Within r²SCAN, ScHfPd₂ [No. 123] is found to have a reflectivity (450 nm) of 21 %, a reflectivity (550 nm) of 47 %, a reflectivity (633 nm) of 62 % and a reflectivity (650 nm) of 64 %.
Within r²SCAN, CaYAuIn [No. 99] is found to have a reflectivity (450 nm) of 52 %, a reflectivity (550 nm) of 49 %, a reflectivity (633 nm) of 50 % and a reflectivity (650 nm) of 50 %.
Within r²SCAN, Th8Al4H11 [P-42m] is found to have a reflectivity (450 nm) of 58 %, a reflectivity (550 nm) of 60 %, a reflectivity (633 nm) of 60 % and a reflectivity (650 nm) of 61 %.
Within r²SCAN, NiPtGa₄ [No. 123] is found to have a reflectivity (450 nm) of 45 %, a reflectivity (550 nm) of 51 %, a reflectivity (633 nm) of 71 % and a reflectivity (650 nm) of 75 %.
NbRh₂Ir [No. 123] was studied in r²SCAN, where its reflectivity (450 nm) equals 67 %, its reflectivity (550 nm) equals 63 %, its reflectivity (633 nm) equals 65 % and its reflectivity (650 nm) equals 66 %.
Within r²SCAN, BaSrCa2Rh [P4/mmm] is found to have a reflectivity (450 nm) of 43 %, a reflectivity (550 nm) of 53 %, a reflectivity (633 nm) of 50 % and a reflectivity (650 nm) of 51 %.
Within r²SCAN, ordered Au₂In₀.₅Al₀.₅ [No. 12] is found to have a reflectivity (450 nm) of 62 %, a reflectivity (550 nm) of 65 %, a reflectivity (633 nm) of 72 % and a reflectivity (650 nm) of 74 %.
Sr₃Pd₂In₉ [No. 71] was studied in r²SCAN, where its reflectivity (450 nm) equals 58 %, its reflectivity (550 nm) equals 58 %, its reflectivity (633 nm) equals 61 % and its reflectivity (650 nm) equals 62 %.
Ca3Rh2Pt2Ge4 [Immm] was studied in r²SCAN, where its reflectivity (450 nm) equals 51 %, its reflectivity (550 nm) equals 55 %, its reflectivity (633 nm) equals 56 % and its reflectivity (650 nm) equals 56 %.
CaRh₃Ge₆ [No. 63] was studied in r²SCAN, where its reflectivity (450 nm) equals 48 %, its reflectivity (550 nm) equals 47 %, its reflectivity (633 nm) equals 50 % and its reflectivity (650 nm) equals 50 %.
Y₅Rh₂Ag [No. 140] was studied in r²SCAN, where its reflectivity (450 nm) equals 49 %, its reflectivity (550 nm) equals 53 %, its reflectivity (633 nm) equals 56 % and its reflectivity (650 nm) equals 56 %.
Within r²SCAN, Ti₂Pt₉Zn [No. 123] is found to have a reflectivity (450 nm) of 63 %, a reflectivity (550 nm) of 65 %, a reflectivity (633 nm) of 62 % and a reflectivity (650 nm) of 62 %.
Within r2SCAN+rVV10, maslovite (BiPtTe) is found to have a reflectivity (450 nm) of 57 %, a reflectivity (550 nm) of 52 %, a reflectivity (633 nm) of 55 % and a reflectivity (650 nm) of 55 %.
Within r²SCAN, MgFeRhPd [No. 216] is found to have a reflectivity (450 nm) of 57 %, a reflectivity (550 nm) of 53 %, a reflectivity (633 nm) of 55 % and a reflectivity (650 nm) of 55 %.
Within r²SCAN, La2CuZn4Al3 [P-4m2] is found to have a reflectivity (450 nm) of 54 %, a reflectivity (550 nm) of 55 %, a reflectivity (633 nm) of 55 % and a reflectivity (650 nm) of 54 %.
Within r²SCAN, Zr₂Cu₂Ga [No. 71] is found to have a reflectivity (450 nm) of 43 %, a reflectivity (550 nm) of 55 %, a reflectivity (633 nm) of 60 % and a reflectivity (650 nm) of 61 %.